DFT results

When VPdSiO5 in Cmme is calculated with r2SCAN+U, the highest magnetic moment on any atom is 0.74 μ_B, the spontaneous magnetization is 0.00 T and the ferromagnetic stabilization energy relative to the lowest competing magnetic order is -1 meV per magnetic atom.

When Ga4B6O15 in R3 is calculated with r2SCAN, the r2SCAN high-frequency relative permittivity is 2.78.

When Pb3C2O6F2 in C2/m is calculated with r2SCAN+rVV10, the atomic volume is 14 Å³ per atom.

We ran r2SCAN on CaSb2O6 in P6_3/mcm and found that its E_f is -2.1 eV per atom.

We ran r2SCANh on Mg5CdS6 in Cm and found that its net magnetic moment μ is 0.0 μ_B/atom.

We ran PBE0 on SnCsF5 in P4/mmm and found that its atomic volume is 22 Å³ per atom.

We ran PBE on VCsTe2 in I-4m2 and found that its highest magnetic moment on any atom is 2.00 μ_B, its spontaneous magnetization is 0.15 T, its modulus of the electron spin polarization P(E_F) is 100 % and its ferromagnetic stabilization energy relative to the lowest competing magnetic order is 0.0 meV per magnetic atom.

When MnCuF4 in P2_1/c is calculated with HSE06, the highest magnetic moment on any atom is 4.24 μ_B, the spontaneous magnetization is 0.62 T and the ferromagnetic stabilization energy relative to the lowest competing magnetic order is 0.0 meV per magnetic atom.